First-principles data

Compound	Space group	Case	Functional	Result
orthorhombic MgInP2C2	Pmm2, no. 25	-	PET-MAD-S 1.6 (machine-learned potential)	energy of formation 0.36 eV/atom
Zn2SnSe2Te	P3m1	at 1.5 GPa	PET-MAD-S 1.6 (machine-learned potential)	volume 26.4 Å³/atom